Calculated properties

formula & symmetry & theory & formation energy [eV per atom] \\
\hline
FeV₂TeS₅ & Cm, #8 & rVV10 & -0.62 \\